Compound, Space group, Case, Functional, Result
Ba2ScIrO6, #225, -, r2SCAN, ρ 7.47 g/cm³; formation energy with respect to competing phases -97 meV atom⁻¹; atomization energy per atom 5.85 eV atom⁻¹; Fermi-level density of states 0.28 per eV per atom
Cs2Na4Te3, #139, -, r2SCAN, E_form -1.20 eV atom⁻¹
Lu2MgGeO6, #14, -, PBE, calculated minimum direct band gap 4.33 eV
BaThI6, #146, -, r2SCAN, cell volume per atom 53.6 A^3/atom
Sr2LuTaO6, R-3, -, r2SCAN, ρ 7.54 g/cm³; formation energy with respect to competing phases 7 meV atom⁻¹; atomization energy per atom 6.77 eV atom⁻¹
Cs2AsF5, #107, -, "a learned potential, quasi-harmonic to first order, on a structure that the potential relaxed and DFT didn't", orientationally averaged coefficient of linear thermal expansion α at 300 K from a machine-learned interatomic potential 51.8 10⁻⁶/K; average Grüneisen parameter at 300 K from a machine-learning potential 1.65; thermal pressure coefficient at 300 K from a machine-learning potential 2.78 MPa/K; lattice thermal expansion coefficient (1/a)(da/dT) at 300 K with an ML potential 56.4 10⁻⁶/K; linear thermal expansion coefficient along the b axis at 300 K from a machine-learned potential 56.4 10⁻⁶/K; linear thermal expansion coefficient α_c at 300 K calculated with a machine learning interatomic potential 42.6 10⁻⁶/K
ErAlF6, #74, -, PBE, E_form -3.81 eV atom⁻¹
LiPt2In, Fm-3m, -, r2SCAN, net spin moment 0.00 μB per atom
NaMoO2, #2, -, r2SCAN+rVV10, net spin moment 0.00 μB per atom
In4SbP3, #115, "gap: HSE06, wavelength: 589, thickness: 500", r2SCAN with independent particles and HSE06's gap, IPA optical dielectric constant 11.03
KCuTe2, #66, -, HSE06, calculated energy band gap 0.16 eV
Rb2NiAs2, Cmcm, -, r2SCAN, net spin moment 0.11 μB per atom
Na2AuP, Cmcm, -, r2SCAN+rVV10, cell volume per atom 20.9 A^3/atom
CaO7H12, P1, -, "the learned potential PET-MAD, at its own relaxed structure and not DFT's", mean atomic volume of the MLFF-optimized structure 8.78 A^3/atom; formation energy from a machine learning potential at its own optimized geometries -1.261 eV atom⁻¹; energy relative to competing phases from a machine-learning potential at its own optimized geometries 29 meV atom⁻¹
HgZnGeS4, #82, -, PBEsol, net spin moment 0.00 μB per atom
KBi2O3Cl, #183, -, r2SCAN+rVV10, calculated energy band gap 3.68 eV